Simulation summary

With HSE06 on r²SCAN geometries, we obtain for an O atom (bonded to 1 In, 1 Ga and 1 Zn at 1.85 to 2.17 Å) in amorphous InGaZnO4 with a low mass density of 5.24 g cm⁻³ (no defects, quench #8) (remark: such values missed their lab check; a learned potential made the glass) a quadrupole coupling C_Q of ¹⁷O of 4.81 MHz.